Computed values

crystal & space group & theory & remark & enthalpy of formation [eV atom⁻¹] \\
\hline
Hf2NSe & P63/mmc & SCAN+rVV10 & doubtful: it includes the strain energy of another functional's geometry & -1.51 \\
TiCoIrAl & Pmmm, No. 47 & LAK & doubtful: it includes the strain energy of another functional's geometry & -0.81 \\
InGa$_3$N$_3$As & Cm, No. 8 & MS-B86bl & doubtful: it includes the strain energy of another functional's geometry & 0.08 \\
LaCoNiP$_2$ & I-4m2, No. 119 & HSE06 & - & -1.05 \\
PbHgSn2Se4 & C2/m & LDA & - & -0.34 \\
Al3BN2P2 & Cm & rSCAN & doubtful: it includes the strain energy of another functional's geometry & -0.85 \\
ordered NaKS$_{0.5}$Se$_{0.5}$ & P4mm, No. 99 & r²SCAN+rVV10 & - & -1.09 \\
In$_6$AlSb$_7$ & I-4m2, No. 119 & LDA & doubtful: it includes the strain energy of another functional's geometry & -0.08 \\
ordered In$_{0.2}$Ga$_{0.8}$P$_{0.4}$As$_{0.6}$ & R3m, No. 160 & HSE06 & - & -0.44 \\
TiOs2Ge & Fm-3m & HSE06 & - & -0.60 \\
YPd$_2$AlGa$_2$ & P-3m1, No. 164 & WC & doubtful: it includes the strain energy of another functional's geometry & -0.78 \\
Y$_5$RuAl$_4$ & P4/mmm, No. 123 & PBEsol & - & -0.42 \\